| formula | space group | theory | remark | energy of mixing from KBC and KGaC in the P63/mmc structure [meV/atom] |
|---|---|---|---|---|
| K4Ga3BC4 | Imm2, orthorhombic | DFT (LDA) | doubtful: it includes the strain energy of another functional's geometry | 115.8 |